atomic O adsorbate on the IrAl (110) facet terminated by both Al and Ir, the most weakly bound atom of an adsorbed layer of 9.8 O atoms/nm² (5 per cell), with the others left on the surface, most stable site by rev-vdW-DF2 -> h_O above the clean-surface top atomic plane 1.06 Å, nearest O–Al separation 1.80 Å, distance from O to its nearest O neighbor in the adlayer 2.91 Å, Bader charge of the oxygen atom -1.35 e
single oxygen atom substituted into the copper lattice 3.6 Å beneath the (100) face, O relaxes off the site by rev-vdW-DF2 -> h_O above the clean-surface top atomic plane -4.44 Å, off-center displacement of O 0.89 Å, nearest O–Cu separation 2.04 Å, Bader charge of the oxygen atom -0.96 e, Δr_max (host atoms) 0.05 Å
transition-state structure for O diffusing into Mo3Si(110) (Si termination), 1.5 O atoms/nm², between its most stable site up to 2.15 Å deep and that 2.15 to 4.3 Å deep by rev-vdW-DF2 -> h_O above the clean-surface top atomic plane -3.66 Å, nearest O–Si separation 1.69 Å, nearest O–Mo separation 2.02 Å, Bader charge of the oxygen atom -1.44 e
O* on Ru(0001), 1.7 O atoms/nm², most stable site by rev-vdW-DF2 -> h_O above the clean-surface top atomic plane 1.20 Å, nearest O–Ru separation 2.00 Å, Bader charge of the oxygen atom -0.84 e
single O_Si defect 5.3 Å beneath the Si-terminated ZrSi2(021) surface, axes c < a < b, O relaxes off the site by rev-vdW-DF2 -> h_O above the clean-surface top atomic plane -4.76 Å, off-center displacement of O 0.86 Å, nearest O–Si separation 1.73 Å, Bader charge of the oxygen atom -1.41 e, Δr_max (host atoms) 0.15 Å
O_Si defect 4.6 Å beneath the Si/Ti-terminated (131) surface of C54 TiSi2, axes a < b < c, O relaxes off the site by rev-vdW-DF2 -> h_O above the clean-surface top atomic plane -5.46 Å, off-center displacement of O 1.25 Å, nearest O–Si separation 1.78 Å, nearest O–Ti separation 1.90 Å, Bader charge of the oxygen atom -1.41 e, Δr_max (host atoms) 0.17 Å
Ir(111) with subsurface interstitial O, 1.7 O atoms/nm², most stable site up to 2.15 Å deep by rev-vdW-DF2 -> h_O above the clean-surface top atomic plane -0.24 Å, nearest O–Ir separation 1.96 Å, Bader charge of the oxygen atom -0.86 e
interstitial O in the subsurface of Al/Co-terminated CoAl(110), the most weakly bound atom of an adsorbed layer of 10.3 O atoms/nm² (7 per cell), with the others left on the surface, most stable site 2.15 to 4.3 Å deep by rev-vdW-DF2 (remark: magnetic, but relaxed without spin) -> h_O above the clean-surface top atomic plane -2.28 Å, nearest O–Co separation 1.86 Å, nearest O–Al separation 1.89 Å, distance from O to its nearest O neighbor in the adlayer 3.79 Å, Bader charge of the oxygen atom -1.54 e
oxygen interstitial in the subsurface region of CoSi2(111) (Si-terminated), 2.0 O atoms/nm², most stable site 2.58 to 5.16 Å deep by rev-vdW-DF2 -> h_O above the clean-surface top atomic plane -3.67 Å, nearest O–Si separation 1.70 Å, nearest O–Co separation 1.88 Å, Bader charge of the oxygen atom -1.54 e
substitutional O at a lattice site 0.7 Å below the stepped Rh(211) surface, O relaxes off the site by rev-vdW-DF2 (remark: metastable, as the impurity lies lower away from the site) -> h_O above the clean-surface top atomic plane 0.17 Å, off-center displacement of O 2.03 Å, nearest O–Rh separation 1.87 Å, Bader charge of the oxygen atom -0.69 e, Δr_max (host atoms) 0.12 Å
single oxygen atom substituted into the palladium lattice 4.5 Å beneath the (111) face, O relaxes off the site by rev-vdW-DF2 -> h_O above the clean-surface top atomic plane -3.40 Å, off-center displacement of O 1.11 Å, nearest O–Pd separation 1.99 Å, Bader charge of the oxygen atom -0.65 e, Δr_max (host atoms) 0.06 Å
Al/Ru-terminated RuAl(110) with one Al atom 4.2 Å below the surface replaced by O, O relaxes off the site by rev-vdW-DF2 -> h_O above the clean-surface top atomic plane -5.20 Å, off-center displacement of O 1.38 Å, nearest O–Al separation 1.83 Å, nearest O–Ru separation 2.11 Å, Bader charge of the oxygen atom -1.17 e, Δr_max (host atoms) 0.21 Å
single oxygen atom substituted into the tungsten lattice 4.4 Å beneath the (110) face, O relaxes off the site by rev-vdW-DF2 -> h_O above the clean-surface top atomic plane -4.46 Å, off-center displacement of O 1.28 Å, nearest O–W separation 2.08 Å, Bader charge of the oxygen atom -1.17 e, Δr_max (host atoms) 0.18 Å
activated complex for oxygen diffusion into the (111) face of Al3Sc terminated by aluminum and scandium, the most weakly bound atom of an adsorbed layer of 4.6 O atoms/nm² (4 per cell), with the others left on the surface, between its most stable site on the surface and that up to 2.15 Å deep by rev-vdW-DF2 -> h_O above the clean-surface top atomic plane -0.11 Å, nearest O–Al separation 1.77 Å, nearest O–Sc separation 2.06 Å, distance from O to its nearest O neighbor in the adlayer 2.49 Å, Bader charge of the oxygen atom -1.66 e
O_Mo defect 3.1 Å beneath the Si-terminated surface of tetragonal MoSi2(112), O relaxes off the site by rev-vdW-DF2 -> h_O above the clean-surface top atomic plane -2.37 Å, off-center displacement of O 1.28 Å, nearest O–Si separation 1.80 Å, Bader charge of the oxygen atom -1.70 e, Δr_max (host atoms) 0.46 Å
activated complex for oxygen diffusion into the (111) face of platinum, 2.1 O atoms/nm², between its most stable site on the surface and that up to 2.15 Å deep by rev-vdW-DF2 -> h_O above the clean-surface top atomic plane -0.88 Å, nearest O–Pt separation 1.95 Å, Bader charge of the oxygen atom -0.69 e